DFT results

a free-standing (010) film of 6 cation layers cut from polar orthorhombic (Pca21) Hf0.5Zr0.5O2, polar axis c, Hf and Zr in alternate planes, with 2 × (O added as a peroxide) on each face per 27 Å² cell / HSE06 on r2SCAN+rVV10 geometries (remark: not checked against measurements) / magnitude of the difference between its faces' vacuum levels: 1.30 eV
substrate-free ZrO2 film 5 cation layers thick, cut parallel to the (101) plane of the tetragonal P42/nmc crystal, top and bottom surfaces each with 4 O swapped for as many NH per 45 Å², Miller indices of the 3.6 × 3.6 × 5.2 Å cell / r2SCAN+rVV10 (remark: not checked against measurements; sensitive to the arrangement of H) / magnitude of the difference between its faces' vacuum levels: 0.06 eV
free-standing (100)-cut slab of CaF₂-type CeO2 (Fm-3m) containing 6 cation planes, 29 Å² surface cell, 1 O swapped for NH on each of the top and bottom faces / HSE06 on r2SCAN+rVV10 geometries (remark: not checked against measurements; sensitive to the arrangement of H) / magnitude of the difference between its faces' vacuum levels: 0.00 eV / change in ionisation energy from the bare film (from the bulk band edge, mean of both faces): -0.66 eV
free-standing (111) slab of cubic (Fm-3m) HfO2 with 5 cation layers, 44 Å² surface cell, 2 O swapped for NH on each of the top and bottom faces / LDA on r2SCAN+rVV10 geometries (remark: not checked against measurements; the film left that phase as it relaxed, and what it became depends on the search; sensitive to the arrangement of H) / magnitude of the difference between its faces' vacuum levels: 0.00 eV